{"compound": "(101) surface of α-cristobalite SiO₂ with a single-silanol density of 4.9 nm⁻²", "system": "surface O atom (bonded to Si, and to Si of the adsorbate; 0.4 Å below the adsorbate-free surface's top heavy atom) beside the adsorbed product of the step O-H* + SiPh(OMe)3 → O-SiPh(OMe)2* + MeOH, coverage = 0.61/nm2", "method": "r²SCAN+rVV10", "remark": "the product may have lower forms", "bond length d(O-Si) [angstrom]": 1.61, "oxygen–silicon bond distance to the adsorbate [angstrom]": 1.61}
{"compound": "interstitial F in amorphous In-Ga-Zn oxide (In:Ga:Zn = 1:4:1)", "system": "mean over sites, Fermi level at the conduction band minimum, against ½F2", "method": "DD-PBE0", "remark": "a learned potential made the glass; not checked against measurements", "defect formation energy, q = -1 [eV]": -3.94}
{"compound": "RuSi", "space_group": "Pm-3m", "system": "Si vacancy", "method": "DFT (r2SCAN)", "relaxation volume V_rel calculated with a supercell of 216 lattice sites [Å^3]": -6.5, "distance from the vacancy to the nearest Ru atom [angstrom]": 2.58}
{"compound": "amorphous InGaZnO₄ with 6.9 OH groups/nm²", "system": "Cl atom (in Cl5Si2; bonded to Si; one of 5 alike) of reacted Si2Cl6 (split into Cl5Si2 (on O) and Cl (on Ga)), coverage = 0.86/nm2", "method": "r²SCAN on r²SCAN+rVV10 geometries", "remark": "one small patch, and a learned potential made the glass; the surface is metastable, as it has a lower form; other products may be lower", "atoms-in-molecules (AIM) charge on Cl in the ground state [e]": -0.73, "q_Bader(Cl) with the core hole (hole charge included) [e]": 0.03, "core-hole-induced increase in the adsorbate's Bader electron count (overestimates CT)": 0.13, "range of initial-state Cl 2p3/2 core-level shifts among like atoms (max − min) [eV]": 0.31}